At the rev-vdW-DF2 level, the reaction Ru(hfac)2(CO)2* → Ru(CF3C(O)CC(CF3)O)(hfac)(CO)2* + H* on Ru(0001) precovered with 13.2 Al per nm² (1.59 nm² cell, hfac: hexafluoroacetylacetonate) (remark: this method missed its lab check on clean surfaces' barriers; the barrier may be too high, as the path starts above the reactants' lowest state; the surface itself rearranges; the layer rearranges into a higher form than its reference, and a lower one may exist; the search may have missed a lower arrangement of the layer; the clean surface was searched harder than the layer) shows an energy of the transition state less that on the clean surface, both relative to the gas of 1.13 eV. At the optB88-vdW//rev-vdW-DF2 level, the reaction Rh(EtCp)(chd)* + H* → Rh(chd)* + EtCpH* on Rh(211) precovered with 11.2 H per nm² (1.78 nm² cell, EtCpH: 1-ethylcyclopentadiene, chd: 1,3-cyclohexadiene) (remark: the same calculation in rev-vdW-DF2 missed its lab check on clean surfaces' barriers; the clean surface's value is doubtful; an earlier saddle may be higher; it binds differently on the clean surface; the clean surface's cell may differ in width) shows an energy of the transition state less that on the clean surface, both relative to the gas of -1.14 eV. At the optB88-vdW//rev-vdW-DF2 level, the reaction H2* + Cl* → HCl* + H* on Ru/Si-terminated CsCl-type RuSi(110) precovered with 8.2 Cl per nm² (cell cross-section 0.97 nm^2) (remark: the same calculation in rev-vdW-DF2 missed its lab check on clean surfaces' barriers; the layer has a lower arrangement that the search missed; the surface itself rearranges; the layer rearranges into a higher form than its reference, and a lower one may exist; the search may have missed a lower arrangement of the layer; it binds differently on the clean surface) shows an energy of the transition state less that on the clean surface, both relative to the gas of 1.02 eV. At the optB88-vdW//rev-vdW-DF2 level, the splitting of SiH3CH3* into CH3* and SiH3* on the silicon-terminated (110) face of Mo3Si already carrying 8.9 adsorbed chlorine atoms per square nanometer (cell cross-section 1.35 nm^2) (remark: the same calculation in rev-vdW-DF2 missed its lab check on clean surfaces' barriers; the layer rearranges into a higher form than its reference, and a lower one may exist; it binds differently on the clean surface) shows an energy of the transition state less that on the clean surface, both relative to the gas of 3.11 eV. According to rev-vdW-DF2, the reaction Ru(Me-amd)2(CO)2* → Ru(CH3NC(CH3)NCH2)(Me-amd)(CO)2* + H* on Al-terminated RuAl(100) precovered with 22.3 Ru per nm² (1.61 nm² cell, Me-amd: N,N'-dimethylacetamidinate) (remark: this method missed its lab check on clean surfaces' barriers; the search may have missed a lower arrangement of the layer; it binds differently on the clean surface) has an energy of the transition state less that on the clean surface, both relative to the gas of -5.57 eV. According to r²SCAN+rVV10//rev-vdW-DF2, the SiH3N(CH3)2* → N(CH3)2* + SiH3* step on Si-terminated C54 TiSi2(111) at a pre-coverage of 8.8 Si nm⁻² (cell cross-section 1.36 nm^2) (remark: the same calculation in rev-vdW-DF2 missed its lab check on clean surfaces' barriers; it binds differently on the clean surface; the clean surface's value is doubtful) has an energy of the transition state less that on the clean surface, both relative to the gas of 0.34 eV. According to rev-vdW-DF2, the reaction Al(CH3)2Cl* → Al(CH3)Cl* + CH3* on Al-terminated θ-CuAl2(001) precovered with 3.8 (Cp) per nm² (cell cross-section 1.83 nm^2) (remark: this method missed its lab check on clean surfaces' barriers; the barrier may be far too high, as the path may not begin at the reactant's lowest pose; the layer rearranges into a higher form than its reference, and a lower one may exist; the search may have missed a lower arrangement of the layer; it binds differently on the clean surface; the clean surface's cell may differ in width) has an energy of the transition state less that on the clean surface, both relative to the gas of 1.66 eV. According to RPBE//rev-vdW-DF2, the reaction Al(CH3)3* → Al(CH3)2* + CH3* on Al-terminated γ-TiAl(110) precovered with 8.8 CH3 per nm² (1.37 nm² cell) (remark: the layer has a lower arrangement that the search missed; the saddle has no imaginary mode on a rigid slab; the surface itself rearranges; the layer rearranges into a higher form than its reference, and a lower one may exist; the search may have missed a lower arrangement of the layer; may include a further rebuilding of the surface; the layer is metastable; it binds differently on the clean surface) has an energy of the transition state less that on the clean surface, both relative to the gas of 4.16 eV. According to r²SCAN+rVV10//rev-vdW-DF2, the reaction MoO2F2* → MoOF2* + O* on Mo(110) precovered with 10.7 Si per nm² (1.12 nm² cell) (remark: the same calculation in rev-vdW-DF2 missed its lab check on clean surfaces' barriers; the barrier may be too high, as the path starts above the reactants' lowest state; the clean surface was searched harder than the layer) has an energy of the transition state less that on the clean surface, both relative to the gas of 2.64 eV. According to r²SCAN+rVV10//rev-vdW-DF2, the reaction SiCl4* → SiCl3* + Cl* on Si-terminated PtSi(011) (axes b < a < c) precovered with 3.8 CH3 per nm² (1.58 nm² cell) (remark: the same calculation in rev-vdW-DF2 missed its lab check on clean surfaces' barriers; the saddle is mainly another motion than the bond's breaking; it binds differently on the clean surface) has an energy of the transition state less that on the clean surface, both relative to the gas of -0.14 eV. According to rev-vdW-DF2, the reaction Ir(CH2CHCH2)3* → Ir(CH2CHCH2)2(CH2CHCH)* + H* on Ir(111) precovered with 5.6 NH per nm² (1.61 nm² cell) (remark: this method missed its lab check on clean surfaces' barriers; the layer has a lower arrangement that the search missed; the search may have missed a lower arrangement of the layer; the clean surface was searched harder than the layer; it binds differently on the clean surface) has an energy of the transition state less that on the clean surface, both relative to the gas of 1.14 eV. At the optB88-vdW//rev-vdW-DF2 level, SiHCl3* → SiHCl2* + Cl* on Si-terminated tetragonal WSi2(112) with 14.5 preadsorbed Si atoms/nm² (cell cross-section 1.24 nm^2) (remark: the same calculation in rev-vdW-DF2 missed its lab check on clean surfaces' barriers; the search may have missed a lower arrangement of the layer; the saddle is mainly another motion than the bond's breaking; it binds differently on the clean surface) shows an energy of the transition state less that on the clean surface, both relative to the gas of -0.21 eV. At the RPBE//rev-vdW-DF2 level, the reaction CoCl2* → CoCl* + Cl* on Co/Si-terminated CoSi(100) precovered with 8.5 Cl per nm² (1.17 nm² cell) (remark: the barrier may be too high, as the path starts above the reactants' lowest state; the surface itself rearranges; the layer rearranges into a higher form than its reference, and a lower one may exist; only an estimate, as no saddle converged) shows an energy of the transition state less that on the clean surface, both relative to the gas of 4.43 eV. According to optB88-vdW//rev-vdW-DF2, the reaction Al(CH3)2Cl* → Al(CH3)Cl* + CH3* on Al/Ni-terminated NiAl(110) precovered with 1.2 iPr-dad per nm² (1.64 nm² cell, iPr-dad: 1,4-diisopropyl-1,4-diazabutadiene) (remark: the same calculation in rev-vdW-DF2 missed its lab check on clean surfaces' barriers; the clean surface's cell may differ in width) has an energy of the transition state less that on the clean surface, both relative to the gas of -0.04 eV. At the r²SCAN+rVV10//rev-vdW-DF2 level, the reaction SiH3CH3* → SiH2CH3* + H* on Ni/Si-terminated NiSi(111) precovered with 6.9 Cl per nm² (1.16 nm² cell) (remark: the same calculation in rev-vdW-DF2 missed its lab check on clean surfaces' barriers; the saddle has no imaginary mode on a rigid slab; the surface itself rearranges; it binds differently on the clean surface) shows an energy of the transition state less that on the clean surface, both relative to the gas of -0.09 eV. According to optB88-vdW//rev-vdW-DF2, the reaction Al(CH3)3* → Al(CH3)2* + CH3* on Al-terminated Al3Ta(110) precovered with 7.2 Br per nm² (1.4 nm² cell) (remark: the same calculation in rev-vdW-DF2 missed its lab check on clean surfaces' barriers; the layer has a lower arrangement that the search missed; the surface itself rearranges; counts from the reactant's rearranged layer; may include a further rebuilding of the surface; it binds differently on the clean surface; the clean surface's value is doubtful) has an energy of the transition state less that on the clean surface, both relative to the gas of 0.62 eV.